Calculated properties

[r2SCAN+rVV10] bare molybdenum(110), reaction Ru(tmm)(CO)3 → C7H5O3Ru* + H* (by C-H scission; Ru(tmm)(CO)3 = tricarbonyl(trimethylenemethane)ruthenium) at a full inhibitor layer of pyridine (bound by pyridine → C5H4N* + ½ H2; 4.6 per nm²), 1.54 nm² cell: Bader atomic charge of the Mo atom taking part in the reaction, at the transition state = 0.44 e, Bader atomic charge of the C atom taking part in the reaction, at the transition state = -0.58 e, Bader atomic charge of the H atom taking part in the reaction, at the transition state = -0.21 e